Relaxed structures from a DFT study of randomly placed Cu atoms on Zr sites in ZrN (Fm-3m); 12.0 per 100 lattice sites, or 24% of the Zr sites

They can include metastable forms, forms that only their symmetry keeps from distorting, and reference structures, such as a clean host or a free molecule. Many lattices were held, and may come from another functional. Learned potentials proposed many of the starting structures, and made any amorphous part.

A periodic cell (25 Cu, 104 N and 79 Zr atoms), relaxed in PBEsol with the lattice free:
208
Lattice="6.8599 -9.1233 6.9155 -11.4055 -6.8278 -0.0083 4.5434 -6.8104 -11.4533" pbc="T T T"
N -4.561 -11.307 -9.376
N -0.057 -11.417 -9.331
N 2.222 -9.059 -9.29
Zr -0.097 -13.631 -9.167
Zr -4.546 -13.546 -9.194
Zr -2.304 -11.397 -9.232
Zr 2.16 -11.36 -9.158
N -2.272 -9.054 -9.221
N 4.517 -6.769 -9.192
N -2.311 -13.611 -9.081
Zr -0.042 -9.162 -9.122
Zr 4.501 -9.044 -9.117
Zr 2.188 -6.839 -9.12
N -4.641 -15.712 -8.972
Cu -3.406 -18.123 -8.02
N -2.305 -11.32 -7.14
N -2.301 -15.716 -6.99
N 4.526 -13.586 -7.038
N 2.282 -6.649 -7.02
N 0.161 -18.129 -6.878
N 2.315 -15.891 -6.883
N -0.041 -13.758 -6.923
N -4.605 -13.651 -6.886
Zr 2.215 -13.649 -6.944
Zr 6.83 -13.535 -6.852
N 2.35 -11.525 -6.907
N -6.947 -11.317 -6.914
Zr 4.491 -11.262 -6.905
N 6.583 -11.292 -6.884
N -4.58 -9.092 -6.911
N 4.627 -9.024 -6.864
N -0.157 -8.943 -6.855
Zr 4.544 -6.762 -6.863
Zr 2.25 -4.477 -6.936
Zr -0.212 -15.969 -6.823
Zr -4.517 -15.936 -6.819
Zr -2.334 -13.508 -6.806
Cu 1.356 -9.986 -6.822
Zr -2.348 -9.126 -6.785
Zr -0.075 -6.782 -6.785
Cu -4.125 -11.27 -6.338
Cu -0.749 -11.345 -6.051
Cu -2.377 -19.113 -5.829
Cu 2.128 -7.439 -5.269
Cu 6.29 -11.579 -4.939
N 7.006 -13.657 -4.791
N 2.073 -13.628 -4.797
N -6.861 -9.058 -4.779
Zr 2.442 -20.459 -4.712
Zr 4.689 -18.135 -4.686
N 4.521 -15.996 -4.652
Zr -6.919 -11.312 -4.66
Zr 4.432 -8.983 -4.653
N 0.147 -20.434 -4.61
Zr 0.047 -18.159 -4.587
N 2.362 -18.163 -4.603
Cu -3.171 -16.666 -4.605
N 9.133 -16.017 -4.623
N 0.142 -15.876 -4.596
N -4.747 -15.672 -4.566
Zr 2.346 -15.738 -4.605
Zr -0.111 -13.65 -4.614
Zr -4.516 -13.501 -4.615
N -2.324 -13.5 -4.552
Zr 2.282 -11.491 -4.605
N 4.394 -11.197 -4.599
N -2.298 -9.199 -4.554
Zr -4.543 -9.082 -4.558
Zr -0.052 -9.06 -4.572
N 0.093 -6.829 -4.588
N 4.603 -6.721 -4.588
N 2.25 -4.376 -4.593
N 2.257 -9.21 -4.473
Zr -0.036 -4.565 -4.532
N 6.813 -18.403 -4.445
N -1.998 -18.041 -4.394
N 0.14 -11.4 -4.393
N -4.759 -11.29 -4.445
N -4.715 -6.858 -4.407
Cu 5.03 -14.047 -4.332
Cu 9.094 -14.034 -4.065
Cu -2.61 -11.343 -4.15
Cu 7.04 -15.448 -3.94
Cu 7.038 -12.846 -3.087
N 2.303 -15.994 -2.466
N -9.025 -9.082 -2.493
N -6.901 -6.854 -2.463
N 4.403 -13.671 -2.434
N -0.172 -13.642 -2.437
Zr 4.586 -11.523 -2.44
N -6.873 -11.419 -2.447
Zr -2.224 -9.072 -2.359
Zr 0.033 -6.843 -2.359
Zr 2.257 -4.49 -2.353
Zr 0.053 -20.452 -2.318
Zr 2.356 -18.186 -2.265
Zr -2.267 -18.11 -2.334
N 0.041 -18.138 -2.299
Zr -4.591 -15.874 -2.347
Zr 4.649 -15.865 -2.31
Zr 0.062 -15.813 -2.279
N -4.617 -13.583 -2.296
Zr -2.312 -13.628 -2.335
Zr 0.047 -11.47 -2.26
N 2.322 -11.298 -2.305
N -4.443 -9.099 -2.289
N 0.028 -9.132 -2.302
N 4.552 -9.074 -2.323
Zr 2.271 -9.042 -2.307
Zr -4.779 -6.933 -2.264
Zr 4.488 -6.76 -2.344
N -4.471 -4.722 -2.295
Zr -2.28 -4.611 -2.305
N -0.02 -4.622 -2.299
N -2.276 -15.856 -2.171
Zr -4.692 -11.306 -2.209
N -2.232 -6.854 -2.168
N 2.287 -6.775 -2.201
N 6.862 -16.097 -2.12
N 9.258 -13.595 -2.143
N -2.249 -11.368 -2.136
N 6.88 -11.194 -2.145
Cu -7.179 -9.548 -1.747
Cu 2.636 -14.244 -1.59
Cu 1.075 -2.215 -1.187
Cu 5.682 -13.644 -1.091
N 4.643 -16.1 -0.161
N 2.142 -4.631 -0.176
Zr 2.351 -11.548 -0.081
N 4.573 -11.267 -0.057
Cu -7.897 -7.89 -0.071
Zr -4.693 -4.655 -0.104
Zr -2.413 -2.245 -0.122
N -2.307 -18.151 -0.009
Zr 0.124 -18.188 -0.04
N -0.178 -16.027 -0.047
N -4.598 -15.891 -0.013
Zr -2.332 -15.83 0.042
Cu 0.858 -14.475 0.035
Zr -4.634 -13.553 -0.004
N -2.414 -13.627 0.018
N -4.402 -11.362 0.009
Zr 6.791 -11.395 0.016
N 0.08 -11.293 0.006
Zr -4.576 -9.132 0.002
N -2.232 -9.11 -0.005
Zr 0.053 -9.071 -0.026
N 2.315 -9.096 -0.03
Zr 4.555 -9.107 -0.018
N -4.457 -6.864 -0.006
N 4.55 -6.873 -0.041
Zr -2.247 -6.849 0.015
N 0.021 -6.774 -0.025
N -9.267 -6.652 -0.035
Zr 2.3 -6.721 0.029
N -2.317 -4.555 -0.02
Zr -0.007 -4.48 -0.019
N -6.831 -4.382 -0.011
Zr -2.154 -11.431 0.052
N -6.636 -9.227 0.117
N -0.226 -2.229 0.131
N 2.488 -13.569 0.246
N 6.986 -13.588 0.211
Cu -7.305 -11.278 0.35
Cu 2.667 -16.203 0.597
Cu 4.424 -14.54 0.909
Cu 2.18 -3.237 1.064
N -6.606 -11.374 2.21
N 2.325 -11.392 2.158
N 6.809 -11.339 2.22
Zr -6.891 -9.058 2.229
N 2.287 -6.873 2.22
Zr 0.067 -6.736 2.24
Zr 4.518 -6.695 2.233
Zr -2.312 -18.128 2.316
N -2.285 -15.887 2.332
Zr -0.004 -15.915 2.282
N -4.581 -13.624 2.305
Zr -2.173 -13.628 2.334
Zr -4.513 -11.352 2.286
N -2.193 -11.363 2.303
Zr 0.093 -11.43 2.334
N -4.572 -9.095 2.322
Zr -2.191 -9.095 2.296
N 0.05 -9.077 2.298
Zr 2.288 -9.145 2.256
N 4.544 -9.079 2.303
N -2.296 -6.819 2.271
N -0.174 -4.496 2.273
Zr -4.603 -15.914 2.367
Zr 2.25 -13.681 2.376
N 0.036 -13.632 2.367
Zr 4.562 -11.377 2.419
N 4.599 -13.532 2.503
N 2.276 -8.882 4.382
N 4.547 -6.925 4.41
Zr -2.181 -15.941 4.584
N -4.62 -15.767 4.594
Cu 0.279 -13.978 4.575
Zr -4.669 -13.563 4.627
N -2.396 -13.63 4.564
Zr -2.169 -11.367 4.554
N 4.418 -11.364 4.584
N 0.024 -11.174 4.565
Zr 4.461 -9.124 4.627
Zr 0.175 -9.014 4.623
Cu 2.341 -11.725 4.939
Zr 6.816 -9.064 6.847

A periodic cell (25 Cu, 104 N and 79 Zr atoms), relaxed in PBEsol with the lattice free:
208
Lattice="-11.4656 -0.0189 -6.8023 -4.6118 9.1539 9.1376 4.6369 9.158 -9.1291" pbc="T T T"
N -7.028 9.306 -13.411
Cu -4.478 10.11 -12.709
Zr -9.047 6.931 -11.472
N -9.089 4.715 -11.403
Zr -4.537 6.81 -11.413
N 0.059 9.151 -11.4
N -7.008 11.443 -11.365
N -6.839 6.907 -11.282
N -4.519 8.941 -11.303
Zr -6.729 9.147 -11.338
Zr -2.293 9.132 -11.348
N -9.133 13.716 -11.224
Cu -4.511 10.121 -9.869
Cu -2.443 11.336 -9.612
N -4.716 6.746 -9.308
Zr -9.14 4.6 -9.202
Zr -0.009 9.142 -9.16
N -6.849 13.706 -9.235
N -6.911 4.572 -9.138
N -9.132 6.876 -9.146
Zr -9.191 9.112 -9.101
N 2.258 9.139 -9.138
N -7.034 9.161 -9.062
N -2.138 9.288 -9.134
N -9.159 11.442 -9.099
Zr -6.855 11.444 -9.087
Zr -6.798 6.849 -9.037
Zr -9.081 13.757 -9.016
N -4.736 11.656 -8.89
Cu -2.811 6.479 -8.787
Cu -4.84 4.933 -8.539
Cu -4.516 8.128 -8.123
Cu -10.247 16.176 -7.879
Cu -0.765 11.354 -7.683
N -9.114 4.625 -6.973
N -11.301 6.837 -7.017
Zr -2.322 9.136 -6.961
Zr -2.295 4.578 -6.853
Zr -0.061 6.833 -6.868
N 2.208 6.872 -6.85
N -0.018 9.077 -6.887
Zr 2.336 9.171 -6.884
N 2.486 11.382 -6.895
Zr -2.182 13.627 -6.942
N -6.817 2.338 -6.85
N -11.357 2.376 -6.82
Zr -9.121 2.37 -6.829
Zr -6.809 4.613 -6.755
Zr -11.422 4.661 -6.763
N -6.996 6.857 -6.794
N -2.201 6.88 -6.847
N -9.191 9.093 -6.811
Zr -6.706 9.078 -6.758
N -6.886 11.278 -6.824
N -11.44 11.378 -6.792
Zr -9.125 11.366 -6.803
Zr -4.586 11.493 -6.764
N -9.257 13.524 -6.803
N -4.401 13.783 -6.811
Cu -8.099 15.004 -6.806
N -4.556 4.467 -6.66
Zr -9.193 6.839 -6.67
N -4.561 9.34 -6.718
N -2.392 11.458 -6.689
Cu -4.127 6.397 -6.238
Cu -9.128 17.225 -5.675
Cu -11.449 17.011 -5.373
Cu -3.938 8.624 -4.836
N -9.103 2.351 -4.741
Zr -0.043 9.184 -4.653
N -11.468 9.258 -4.726
Zr 2.238 11.503 -4.676
N -2.275 13.763 -4.671
N -4.533 2.164 -4.583
N -11.407 4.413 -4.569
N -2.082 4.431 -4.614
Zr 0.106 4.581 -4.628
N 0.182 6.913 -4.635
N 2.292 9.209 -4.574
N -2.147 9.334 -4.593
Zr -6.813 11.498 -4.593
Zr -9.15 13.742 -4.597
Zr -6.852 16.008 -4.595
Zr -11.349 2.249 -4.542
Zr -6.886 2.344 -4.543
N -6.927 4.57 -4.541
Zr -6.804 6.815 -4.549
N -9.006 7.01 -4.533
Zr -9.222 9.158 -4.505
N -6.981 9.214 -4.541
Zr -11.495 11.423 -4.509
N -9.147 11.442 -4.528
Zr -2.268 11.537 -4.478
N -0.005 11.453 -4.451
N -4.582 11.603 -4.518
N -11.408 13.622 -4.54
Zr -4.517 13.808 -4.535
Zr 0.004 13.754 -4.523
N -4.516 16.039 -4.536
Cu -2.56 6.339 -4.356
N -4.722 6.899 -4.379
N -6.83 13.735 -4.42
N -8.975 15.85 -4.448
Cu -4.923 4.696 -4.233
Cu -9.34 4.169 -3.986
Cu -11.538 7.874 -3.518
N -6.707 2.319 -2.412
Zr 0.114 2.367 -2.391
Zr -11.488 4.542 -2.361
Zr -0.081 6.849 -2.411
Zr -9.231 6.913 -2.352
N -2.279 6.853 -2.387
Zr -2.344 9.057 -2.364
N -6.813 11.436 -2.358
N -9.168 13.711 -2.391
N -6.823 16.051 -2.373
N -2.214 2.288 -2.308
Zr -4.534 2.359 -2.293
Zr -6.975 4.514 -2.3
Zr -2.273 4.609 -2.304
N 0.046 4.608 -2.331
N -6.881 6.849 -2.262
Zr -4.488 6.808 -2.281
N -0.019 9.133 -2.337
N -9.014 9.169 -2.261
Zr -6.763 9.214 -2.311
Cu -12.553 10.262 -2.274
N -2.267 11.324 -2.287
Zr -0.007 11.427 -2.255
Zr -9.094 11.455 -2.254
Zr -4.577 11.51 -2.284
N -11.294 11.602 -2.269
N 0.177 13.556 -2.267
N -4.662 13.747 -2.261
Zr -11.418 13.789 -2.297
N -2.398 16.181 -2.29
N -4.563 4.549 -2.222
N -4.566 9.181 -2.174
Cu -0.922 15.057 -2.222
Zr -4.58 15.967 -2.229
N -9.169 4.727 -2.128
N -11.429 6.707 -2.099
Zr -6.918 13.747 -2.147
Cu -5.16 4.044 -0.183
N -2.032 4.387 -0.192
N -4.324 2.163 -0.15
N -13.615 6.911 -0.105
Zr -13.695 9.178 -0.058
Zr -2.238 11.524 -0.096
Zr -2.185 2.255 0.009
Zr -9.251 4.558 0.026
N -7.03 4.684 -0.003
N -9.152 6.881 0.006
Zr -6.846 6.859 -0.034
N -4.666 7.019 0.005
Zr -0.108 8.987 -0.042
Zr -9.151 9.142 -0.037
N -6.855 9.082 -0.013
Zr -4.561 9.258 0.016
N -2.291 9.277 -0.035
N -9.3 11.291 -0.015
Zr -11.462 11.493 -0.041
N -4.435 11.485 -0.009
Cu -7.744 12.298 0.046
Zr -4.504 13.732 -0.02
N -6.634 13.788 0.029
Zr 0.002 13.763 0.02
N -4.432 16.025 -0.021
Zr -11.443 6.894 0.062
N -11.408 9.15 0.111
N -13.732 11.492 0.065
N -2.254 13.733 0.106
N -0.151 15.81 0.067
Zr -2.222 16.051 0.063
Cu -3.168 5.81 0.175
Cu -15.603 9.497 1.895
Cu -3.367 3.663 2.072
Cu -1.256 5.76 2.14
N -13.579 9.358 2.123
Zr -4.579 6.878 2.228
Zr -6.857 9.238 2.226
Zr -2.306 9.214 2.247
N -2.263 11.489 2.168
Zr -9.117 6.845 2.306
N -6.863 6.881 2.276
N -11.269 7.012 2.288
Zr -11.464 9.203 2.34
N -9.144 9.173 2.28
N -4.581 9.197 2.275
Zr -9.139 11.486 2.296
N -6.874 11.458 2.344
Zr -4.548 11.496 2.281
Zr -2.229 13.731 2.336
N -4.574 13.75 2.261
N -2.478 7.09 2.368
N -4.75 4.796 2.477
Zr -2.351 6.814 4.531
N -4.58 6.913 4.473
N -2.437 9.038 4.539
Zr -4.584 9.176 4.548
N -4.656 11.451 4.54
Zr -6.818 6.831 4.626
N -11.317 9.144 4.614
Zr -9.12 9.107 4.603
N -6.854 9.166 4.587
Zr -6.908 11.482 4.581
N -4.562 9.307 6.728
Zr -6.723 9.157 6.912
